Compound & Case & Method & Remark & Result \\
\hline
short-circuited Cr(001)/PbZr0.5Ti0.5O3(001)/Cr(001) capacitor with a tetragonal P4mm film & 17 cation planes thick, ending in (Zr,Ti)O2, ordered alloy, bcc Cr strained to fit the film, abrupt single-domain model & PBEsol on r2SCAN+rVV10 geometries & the same calculation in r2SCAN+rVV10 missed its lab check; carriers spilled into the film in r2SCAN+rVV10, so barriers and fields reflect a pinned band edge, not the interface; includes any change in the interface's bonding & change in the electron barrier on polarization switching (pointing away from the electrode minus toward it) 0.57 eV \\
ferroelectric o-phase (Pca21) ZrO2 (001) layer between two grounded Ta-terminated TaN (111) contacts & NaCl-type TaN strained onto a film of 8 cation planes, sharp-interface monodomain model, polarization relative to the cubic CaF₂-type structure & TASK on r2SCAN+rVV10 geometries & the same calculation in r2SCAN+rVV10 missed its lab check; an electrode reconstructed; includes any change in the interface's bonding & change in the electron barrier on polarization switching (pointing away from the electrode minus toward it) -0.84 eV \\
a shorted capacitor of polar (Pca21) Hf0.5Zr0.5O2 (001) between Si-ended CoSi2(001) electrodes & 8 cation planes thick, ordered alloy, fluorite-type CoSi2 strained to fit the film, abrupt single-domain model, polarization counted from cubic fluorite, with 1 O removed for each outermost cation at its top interface, at the bottom electrode & LDA on r2SCAN+rVV10 geometries & the same calculation in r2SCAN+rVV10 missed its lab check; the electrode is strained by up to 5.1%; electrons in the film probably pin an interface's barrier; includes any change in the interface's bonding & change in the electron barrier on polarization switching (pointing away from the electrode minus toward it) -0.31 eV \\
ferroelectric o-phase (Pca21) Hf0.5Zr0.5O2 (001) layer between two grounded N-terminated NbN (111) contacts & d = 8 cation planes, ordered cation sublattice, B1-phase NbN strained to be commensurate with the film, one domain, abrupt junctions, P referred to the cubic fluorite parent phase & RPBE on r2SCAN+rVV10 geometries & the same calculation in r2SCAN+rVV10 missed its lab check; an electrode reconstructed; includes any change in the interface's bonding & change in the electron barrier on polarization switching (pointing away from the electrode minus toward it) -1.67 eV \\
Pt(111)/Pca2_1-Hf0.5Zr0.5O2(111)/Pt(111) junction in short circuit & 6 cation planes thick, ordered alloy, fcc Pt strained to fit the film, abrupt single-domain model, polarization counted from cubic fluorite, with 1/2 O added for each outermost cation at its top interface, at the top electrode & PBEsol with a finer k-mesh on r2SCAN+rVV10 geometries & the same calculation in r2SCAN+rVV10 missed its lab check; an electrode reconstructed; includes any change in the interface's bonding & change in the electron barrier on polarization switching (pointing away from the electrode minus toward it) -0.36 eV \\
a shorted capacitor of wurtzite Ga0.67Sc0.33N (0001) between Rh(111) electrodes & 8 cation planes thick, ordered alloy with zigzag chains of the rarer cation, fcc Rh strained to fit the film, abrupt single-domain model & r2SCAN+rVV10 & this method missed its lab check; includes any change in the interface's bonding & change in the electron barrier on polarization switching (pointing away from the electrode minus toward it) -0.29 eV; effective screening length -0.011 Å \\
a shorted capacitor of wurtzite Al0.67Sc0.33N (0001) between Ti-ended TiN(111) electrodes & 8 cation planes thick, ordered alloy with zigzag chains of the rarer cation, rock-salt TiN strained to fit the film, single domain, with Mg in place of all the outermost cations at its top interface, at the top electrode & PBEsol on r2SCAN+rVV10 geometries & the same calculation in r2SCAN+rVV10 missed its lab check; the electrode is strained by up to 5.6%; an interface reacted; includes any change in the interface's bonding & change in the electron barrier on polarization switching (pointing away from the electrode minus toward it) 0.42 eV \\
Rh(111)/Pca2_1-Hf0.5Zr0.5O2(111)/Rh(111) junction in short circuit & 6 cation planes thick, ordered alloy, fcc Rh strained to fit the film, abrupt single-domain model, polarization counted from cubic fluorite, with 1/2 H added for each outermost cation at its top interface, at the top electrode & PBEsol with a finer k-mesh on r2SCAN+rVV10 geometries & the same calculation in r2SCAN+rVV10 missed its lab check; includes any change in the interface's bonding & change in the electron barrier on polarization switching (pointing away from the electrode minus toward it) 0.02 eV \\
a shorted capacitor of wurtzite ZnO (0001) between Zr-ended ZrN(111) electrodes & 8 cation planes thick, rock-salt ZrN strained to fit the film, single domain & r2SCAN+rVV10 & this method missed its lab check; an interface reacted; sensitive to the k-mesh; a band edge is near the Fermi level in r2SCAN+rVV10, so carriers may spill into the film; includes any change in the interface's bonding & change in the electron barrier on polarization switching (pointing away from the electrode minus toward it) 0.04 eV; effective screening length 0.002 Å \\
a shorted capacitor of wurtzite AlN (0001) between TaC(110) electrodes & 8 cation planes thick, rock-salt TaC strained to fit the film, abrupt single-domain model & PBEsol with a finer k-mesh on r2SCAN+rVV10 geometries & the same calculation in r2SCAN+rVV10 missed its lab check; an electrode reconstructed; includes any change in the interface's bonding & change in the electron barrier on polarization switching (pointing away from the electrode minus toward it) 0.08 eV \\
w-GaN(0001) capacitor with RuO2-terminated SrRuO3(001) electrodes under short-circuit boundary conditions & 8 cation planes, cubic perovskite SrRuO3 electrodes pseudomorphically strained to the film, single domain & PBEsol with a finer k-mesh on r2SCAN+rVV10 geometries & the same calculation in r2SCAN+rVV10 missed its lab check; an electrode reconstructed; an interface reacted; a band edge may be pinned at the Fermi level; includes any change in the interface's bonding & change in the electron barrier on polarization switching (pointing away from the electrode minus toward it) 1.08 eV \\
shorted Hf0.5Zr0.5O2 FeCAP (Pca21 phase, (001) orientation) with RuAl(110) on both sides & 8 cation planes thick, ordered alloy, CsCl-type RuAl strained to fit the film, abrupt single-domain model, polarization counted from cubic fluorite, with 1/2 H added for each outermost cation at its top interface, at the top electrode & PBEsol on r2SCAN+rVV10 geometries & the same calculation in r2SCAN+rVV10 missed its lab check; includes any change in the interface's bonding & change in the electron barrier on polarization switching (pointing away from the electrode minus toward it) -0.37 eV \\
Zr(0001)/w-Al0.75Y0.25N(0001)/Zr(0001) junction in short circuit & monodomain ordered-alloy slab of 8 cation planes, minority cations forming zigzag chains, hcp Zr strained to be commensurate with the slab & PBEsol with a finer k-mesh on r2SCAN+rVV10 geometries & the same calculation in r2SCAN+rVV10 missed its lab check; an interface reacted; a band edge is near the Fermi level in r2SCAN+rVV10, so carriers may spill into the film; includes any change in the interface's bonding & change in the electron barrier on polarization switching (pointing away from the electrode minus toward it) -1.12 eV \\
wurtzite Al0.67Sc0.33N(0001) film sandwiched between two Mo(110) electrodes under short-circuit boundary conditions & 8 cation planes thick, ordered alloy with zigzag chains of the rarer cation, bcc Mo strained to fit the film, abrupt single-domain model, with 1/3 N removed and 1/3 O added for each outermost cation at its top interface, at the bottom electrode & PBEsol with a finer k-mesh on r2SCAN+rVV10 geometries & the same calculation in r2SCAN+rVV10 missed its lab check; includes any change in the interface's bonding & change in the electron barrier on polarization switching (pointing away from the electrode minus toward it) -0.38 eV \\
short-circuited V(001)/PbZr0.5Ti0.5O3(001)/V(001) capacitor with a tetragonal P4mm film & 17 cation planes thick, ending in PbO, ordered alloy, bcc V strained to fit the film, single domain & PBEsol on r2SCAN+rVV10 geometries & the same calculation in r2SCAN+rVV10 missed its lab check; the electrode is strained by up to 5.3%; an interface reacted; includes any change in the interface's bonding & change in the electron barrier on polarization switching (pointing away from the electrode minus toward it) 0.33 eV \\
a shorted capacitor of polar (Pca21) Hf0.5Zr0.5O2 (111) between Ir(111) electrodes & 6 cation planes thick, ordered alloy, fcc Ir strained to fit the film, abrupt single-domain model, polarization counted from cubic fluorite, with 1/2 O removed and 1/2 N added for each outermost cation at its top interface, at the bottom electrode & PBEsol on r2SCAN+rVV10 geometries & the same calculation in r2SCAN+rVV10 missed its lab check; includes any change in the interface's bonding & change in the electron barrier on polarization switching (pointing away from the electrode minus toward it) -0.17 eV \\
a shorted capacitor of polar (Pca21) ZrO2 (111) between Ru(0001) electrodes & 6 cation planes thick, hcp Ru strained to fit the film, abrupt single-domain model, polarization counted from cubic fluorite, with 1/2 O removed and 1/2 N added for each outermost cation at its top interface, at the top electrode & PBEsol on r2SCAN+rVV10 geometries & the same calculation in r2SCAN+rVV10 missed its lab check; includes any change in the interface's bonding & change in the electron barrier on polarization switching (pointing away from the electrode minus toward it) 0.08 eV \\